Simulation summary

Within r2SCAN meta-GGA, wurtzite GaN co-doped with Sr (25% of cation sites) and Si (25% of cation sites) (stress-free, one quasi-random Ga24Sr12Si12N48 cell, single domain) (remark: the same calculation in r2SCAN+rVV10 missed its lab check) is found to have a d31 of -0.6 pm/V and a d15 of -3.9 pm/V.